Ti4MoRu3 (P4/mmm) was studied in WC (remark: doubtful: it includes the strain energy of another functional's geometry), where its heat of formation equals -0.61 eV atom⁻¹.

Within TPSS, α-Cr (+1% isotropic strain within the (001) plane) is found to have an electronic density of states near the Fermi level (within about 0.2 eV) of 0.692 states/eV per atom, an average Fermi velocity of 5.304 10⁵ m/s, an energy relative to the unstrained structure of 3.925 meV/atom and a mean biaxial stress (tension positive) of 5.640 GPa.

Sb2InSe4Cl (C2/m) was studied in PBEsol, where its D_calc equals 5.771 g/cc, its avg. NN distance rNN equals 2.757 angstrom, its unit-cell edge length a equals 12.84 angstrom, its b lattice parameter equals 3.969 angstrom, its cell length c equals 9.165 angstrom and its conventional unit cell angle β equals 119.0 degrees.

Sr2Zn3Al (P-6m2) (-2% isotropic strain within the (11-20) plane) was studied in r2SCAN, where its unit-cell edge length a equals 4.489 angstrom, its cell length c equals 8.401 angstrom, its D_calc equals 4.440 g/cc, its avg. NN distance rNN equals 2.815 angstrom, its distance from zinc to the closest atom in its first coordination shell equals 2.570 angstrom and its longest Zn bond length in the first coordination shell equals 2.635 angstrom.

Within revTPSS, anti-CdI2-type Ti2O (+0.5% uniaxial strain parallel to [0001]) is found to have an electronic density of states near the Fermi level (within about 0.2 eV) of 0.356 states/eV per atom and an average Fermi velocity of 3.949 10⁵ m/s.

Ag3InAl2Se6 (I212121) was studied in MACE-MPA-0 (machine-learned potential) (remark: without LO-TO splitting), where its ω_max(Γ) equals 355 1/cm.

Cs2ZrClBr5 (I4mm) was studied in HSE06, where its heat of formation equals -1.94 eV atom⁻¹.

LiIn5S4Se4 (P-42m) was studied in LDA, where its calculated energy band gap equals 1.02 eV.

Within PET-MAD-S 1.6 (machine-learned potential), KPdF3 (Pm-3m) is found to have a V/N of 15.3 Å3/atom.

Within PBEsol, Hg4ZnSe4Te (Imm2) (-1% isotropic strain within the (001) plane) is found to have a calculated energy band gap of 0.00 eV.

ZnSc2SnO6 (R3) was studied in SevenNet-l3i5 (machine-learned potential), where its heat of formation equals -2.50 eV atom⁻¹.

Within r2SCAN+D3(BJ), TaPt3Se8 (C2/m) is found to have a unit-cell edge length a of 23.61 angstrom, a b lattice parameter of 3.675 angstrom, a cell length c of 6.365 angstrom, a D_calc of 8.728 g/cc, an avg. NN distance rNN of 2.527 angstrom and a conventional unit cell angle β of 105.6 degrees.

Zr2SnSe6 (C2/m) was studied in r2SCAN+rVV10, where its directional harmonic mean hole mass ⟨1/mh*⟩⁻¹ equals 0.461 m₀.

Within GLLB-SC, post-perovskite CaPtO3 is found to have a directional harmonic mean hole mass ⟨1/mh*⟩⁻¹ of 2.245 m₀.

TiNi3Si2 (P-6m2) was studied in MACE-MPA-0 (machine-learned potential), where its V/N equals 12.0 Å3/atom.

VNb5Sn2 (P-4m2) was studied in TM (remark: doubtful: it includes the strain energy of another functional's geometry), where its heat of formation equals -0.26 eV atom⁻¹.